{"compound": "reaction Ni(acac)* → Ni* + acac* on Al/Ni-terminated NiAl(110)", "system": "acac: acetylacetonate", "method": "harmonic transition-state theory on rev-vdW-DF2", "remark": "this method missed its lab check on barriers", "decadic logarithm of the forward rate coefficient in s⁻¹ at 200 °C": 6.1, "decadic logarithm of the forward rate coefficient in s⁻¹ at 300 °C": 7.3, "decadic logarithm of the forward rate coefficient in s⁻¹ at 400 °C": 8.2, "log10 of the reverse rate constant in s⁻¹ at 300 °C, per site at unit coverages": 9.2}
{"compound": "amorphous InGaZnO4 of low density (5.24 g/cm³)", "system": "O atom (neighbours Ga at 1.83 Å (which has 4 O), Zn at 1.88 Å (3 O), Zn at 1.90 Å (3 O); 3.28 Å from the defect) at an O vacancy (charge 0; the missing O was bonded to 1 In and 2 Zn; nearest metals In at 1.7 Å, Zn at 1.7 Å, Zn at 2.9 Å, Ga at 3.1 Å and Ga at 3.3 Å)", "method": "LAK on r2SCAN geometries", "remark": "such values missed their lab check; a learned potential made the glass", "oxygen-17 quadrupolar coupling C_Q [MHz]": 4.96, "electric-field-gradient (EFG) asymmetry η": 0.21}
{"compound": "O-vacancy defect in amorphous In₂O₃", "system": "simulation cell of 180 atoms, sample ID 3, Fermi level at the conduction band bottom, energies vs. ½O₂", "method": "HSE06 hybrid DFT", "remark": "a learned potential made the glass; not checked against measurements", "formation energy at the most stable site in charge state +2 [eV]": 1.35, "formation energy at the most stable site in charge state 0 [eV]": 2.38}
{"compound": "wz-GaN with a cation-site B concentration of 2.08%", "system": "zero pressure, single Ga₄₇BN₄₈ SQS realization, lowest switching path found with all atoms free to move independently, 48 f.u.", "method": "HSE06 on r2SCAN+rVV10 geometries", "calculated Eg (at the transition state) [eV]": 3.1}
{"compound": "rutile cell of 8 TiO₂ formula units with 2 Ti replaced with La and 2 Li inserted interstitially", "system": "lowest arrangement found, stress-free, space group Ima2, the ideal rutile cell's axes a ≤ b", "method": "DFT (PBEsol)", "remark": "the same calculation in PBEsol on the r2SCAN+rVV10 structure missed its lab check", "aa component of the electronic dielectric tensor": 5.15, "electronic dielectric constant ε∞ along b": 5.15, "clamped-ion dielectric constant in the c direction": 5.31}
{"compound": "wurtzite CoO(0001) with 5.7 bridging OH per nm² (a model of native cobalt oxide)", "system": "full inhibitor layer of aniline (bound by aniline + OH* → C6H6N* + H2O), 1.40 nm² slab cell, inhibitor loading 3.6 molecules/nm²", "method": "r2SCAN+rVV10", "remark": "this method missed its lab check on layers' densities and losses", "mean per-molecule reaction energy (ΔE) [eV]": 0.00}
{"compound": "NiSi2", "space_group": "Fm-3m", "system": "interstitial Si", "method": "RPBE + transition-state theory with r2SCAN vibrations", "remark": "the same calculation in r2SCAN missed its lab check on diffusion in compounds; its lowest form is Si on Ni's site plus Ni interstitial", "log₁₀ of the defect's own diffusivity (cm²/s, not multiplied by defect concentration) at 300 °C": -10.7}
{"compound": "(2×1)-reconstructed Si(100) carrying one H on every dimer atom and 3.4 adsorbed HF/nm²", "system": "removal of one surface atom as SiF2(g), A = 1.18 nm² per surface cell", "method": "HSE06//r2SCAN+rVV10", "remark": "not checked against measurements; a rebuilt layer, which a real surface needn't reach; an upper bound", "lowest removal energy found among the sites, with any ligands supplied by the surface [eV]": 1.89}
{"compound": "orthorhombic antipolar HfO₂ (space group No. 61, Pbca) containing cadmium on 9.38% of its cation sites and charge-balancing oxygen vacancies on 4.69% of its O sites", "system": "zero stress, one Hf₂₉Cd₃O₆₁ special quasirandom structure (SQS)", "method": "r2SCAN+rVV10", "average volume per cation [Å³]": 33.16}
{"compound": "EtSH adsorbed on aminated monoclinic HfO2(001), with 3.8 bridging NH2 and 3.8 bridging OH per nm²", "system": "adsorbed without dissociation, 0.95/nm²", "method": "rev-vdW-DF2//r2SCAN+rVV10", "remark": "not checked against measurements; the surface is metastable, as it has a lower form", "E_slab+ads − E_slab − E_ads,free [eV]": -0.57}
{"compound": "CH3CHCH2 adsorbed on Hf/N-terminated HfN(100)", "method": "rev-vdW-DF2", "remark": "this method missed its lab check; the program warned about an electronic state", "chemisorption or physisorption energy (negative if bound) [eV]": -0.93, "ΔE_form (ref. CH₄(g) and H₂(g)) [eV]": 1.90}
{"compound": "decomposition of adsorbed RhCl to Rh and Cl adatoms on Rh(211) precovered with 7.5 × 10¹⁴ O atoms/cm²", "system": "lateral cell area: 1.07 nm²", "method": "RPBE//rev-vdW-DF2", "remark": "the layer rearranges into a higher form than its reference, and a lower one may exist; the barrier may be far too high, as the path may not begin at the reactant's lowest pose; the surface itself rearranges", "activation barrier relative to the adsorbed reactant [eV]": 0.68}